Crystal	Space group	System	Method	Remark	Result
L10 NiFe	P4/mmm	(110) surface, 7.0 Å film	DFT (PBEsol)	-	nearest-neighbor distance averaged over all atoms 2.430 Å; slab thickness d between the centres of the outermost atoms 5.203 Å; shortest interatomic contact 2.423 Å
Hf2Au	-	(001) thin film, t ≈ 12 Å, outermost Hf atoms replaced with Zr	DFT (PBEsol)	-	nearest-neighbor distance averaged over all atoms 2.913 Å; thickness excluding van der Waals radii 9.408 Å; distance from a substituent to the closest unsubstituted atom of the slab 2.957 Å
cubic double perovskite Ba2CaMoO6 (110)	-	11.8 Å thick film	r2SCAN meta-GGA	-	nearest-neighbor distance averaged over all atoms 2.122 Å; slab thickness d between the centres of the outermost atoms 11.28 Å; shortest interatomic contact 1.784 Å
PbSnO2	P21/m	sheet, 1 layer	rev-vdW-DF2	-	nearest-neighbor distance averaged over all atoms 2.219 Å; thickness excluding van der Waals radii 2.486 Å; cell parameter a 4.111 Å; b-axis length 7.360 Å
CsCl-type cobalt monosilicide (110)	Pm-3m	11.7 Å thick film	DFT (PBEsol)	-	nearest-neighbor distance averaged over all atoms 2.338 Å; slab thickness d between the centres of the outermost atoms 9.954 Å; shortest interatomic contact 2.273 Å
ordered Cd0.75Zn0.25Se (11-20)	P3m1	10.5 Å thick film	DFT (PBEsol)	-	nearest-neighbor distance averaged over all atoms 2.530 Å; slab thickness d between the centres of the outermost atoms 9.002 Å; shortest interatomic contact 2.370 Å
Li2TaNbO6 (11-20)	R-3	10.4 Å thick film	DFT (PBE)	doubtful: the cells may differ in a second way, such as a distortion that only some of them made, so their differences needn't come from the stated change	nearest-neighbor distance averaged over all atoms 1.905 Å; slab thickness d between the centres of the outermost atoms 10.16 Å; shortest interatomic contact 1.776 Å
MnP-type nickel monosilicide (110)	Pnma	8.4 Å thick film	DFT (PBEsol)	-	nearest-neighbor distance averaged over all atoms 2.212 Å; slab thickness d between the centres of the outermost atoms 7.379 Å; shortest interatomic contact 2.139 Å
Fe (iron)	Fm-3m	(001)-oriented surface, 13.6 Å thick film	DFT (PBEsol)	doubtful	nearest-neighbor distance averaged over all atoms 2.346 Å; slab thickness d between the centres of the outermost atoms 11.76 Å; shortest interatomic contact 2.326 Å
anhydrite-type NaO4Cl (001)	-	10.7 Å thick film	DFT (PBEsol)	-	nearest-neighbor distance averaged over all atoms 1.608 Å; slab thickness d between the centres of the outermost atoms 9.513 Å; shortest interatomic contact 1.444 Å
ZrPtS2Se2	Pm	2D sheet, number of layers: 4	r2SCAN+D3(BJ)	-	nearest-neighbor distance averaged over all atoms 2.477 Å; thickness excluding van der Waals radii 20.80 Å; mean interlayer d-spacing 5.890 Å
ZrMoN2	P-6m2	(11-20) surface, 3.7 Å film	DFT (PBE)	-	nearest-neighbor distance averaged over all atoms 2.043 Å; slab thickness d between the centres of the outermost atoms 2.342 Å; shortest interatomic contact 2.034 Å
Ta2AsP	P-6m2	(11-20) surface, 8.3 Å film	DFT (PBEsol)	-	nearest-neighbor distance averaged over all atoms 2.499 Å; slab thickness d between the centres of the outermost atoms 7.269 Å; shortest interatomic contact 2.445 Å
ordered LiCl0.5Br0.5 (11-20)	P3m1	16.0 Å thick film	DFT (PBEsol)	doubtful	nearest-neighbor distance averaged over all atoms 2.362 Å; slab thickness d between the centres of the outermost atoms 14.52 Å; shortest interatomic contact 2.254 Å
In3Ga2P3As2 (010)	Cm	6.2 Å thick film	DFT (PBE)	-	nearest-neighbor distance averaged over all atoms 2.463 Å; slab thickness d between the centres of the outermost atoms 4.840 Å; shortest interatomic contact 2.347 Å
Fe4B3 (001)	C2/c	11.2 Å thick film	DFT (PBE)	-	nearest-neighbor distance averaged over all atoms 1.944 Å; slab thickness d between the centres of the outermost atoms 10.17 Å; shortest interatomic contact 1.802 Å